transition-state theory on HSE06-D3(BJ)//r2SCAN+rVV10 run on (10-10) surface of β-Si3N4 terminated by NH2 (4.5 nm⁻²) and NH (4.5 nm⁻²), etch step (*N)2SiF2 + HF(g) + H2O(g) → (*N)SiF3 + *NH + H2O(g) (HF breaking the Si-N back bond, with H2O as the proton's relay; once the site has reacted with 1 HF), cell area 1.32 nm² (remark: r2SCAN+rVV10 missed its lab check on barriers; a lower path may exist) finished: log10 of the rate constant in s⁻¹ for passage from the adsorbed state through the TS at 25 °C = -25.9, log10 of the rate constant in s⁻¹ for passage from the adsorbed state through the TS at 250 °C = -9.3, log10 of the rate constant in s⁻¹ for passage from the adsorbed state through the TS at 600 °C = -0.4
transition-state theory on HSE06-D3(BJ)//r2SCAN+rVV10 run on a-SiO2 surface, OH coverage 4.1 nm⁻², reaction O-H* + O-NbF4* → (O)2NbF3* + HF (later ligand exchange; following O-H* + NbF5 → O-NbF4* + HF; the grafted Nb is bonded to one O and one OH of the surface), 1.45 nm² supercell (remark: r2SCAN+rVV10 missed its lab check on barriers; a lower path may exist; one patch of a glass that a learned potential made; the products lie above the transition state; the saddle may be that of another motion) finished: lg(k/s⁻¹) at 100 °C = -1.4, lg(k/s⁻¹) at 200 °C = 1.8, lg(k/s⁻¹) at 300 °C = 3.9, lg(k/s⁻¹) at 400 °C = 5.4